formula & symmetry & case & theory & result \\
\hline
rhombohedral Mg-La-Ag-Au compound MgLaAgAu & R3m, #160 & - & vdW-DF-cx & formation enthalpy -0.49 eV atom⁻¹ \\
Ta2Nb4C3 & P-3m1 & - & PET-OMAD-S (machine-learned potential) & frequency of the lowest Γ-point optical mode (negative values denote imaginary frequencies) 35.98 cm^-1 \\
Cu2CdSiSTe2Se & Cm & +3.6% shear strain between [100] and [010] & evGW0@r2SCAN & calculated minimum direct band gap 0.977 eV \\
HfSnS2Se2 & C2/m & - & r2SCAN+rVV10 & mean bond length between the Sn site and its 6 nearest neighbours 2.656 Å \\